With WC, we obtain for V<sub>7</sub>TiO<sub>16</sub> (space group P1, no. 1) (remark: doubtful: it includes the strain energy of another functional's geometry) an excess enthalpy over a mechanical mixture of Pbca TiO<sub>2</sub> and Pbca VO<sub>2</sub> of 9.813 meV/atom.